First-principles data

crystal	case	theory	remark	ZPE correction to the energy of the unreacted molecule next to the bond (relative to the free gas and bare glass) [eV]	zero-point energy (ZPE) contribution to the transition state energy, referenced to the isolated molecule and the empty glass [eV]	ΔE_ZPE for the reaction (starting from the free gas and the empty glass) [eV]
GeSe2 with an amorphous structure	reaction Se-Se + CH3OH → Se-OCH3 + H-Se of one molecule with one Se-Se bond, at a representative 2.35 Å bond whose attacked Se binds 1 Se and 1 Ge and whose leaving Se binds 1 Se and 1 Ge at 97° to the bond	r2SCAN+rVV10	a learned potential made the glass; includes a lasting rearrangement of the glass	0.03	-0.09	-0.07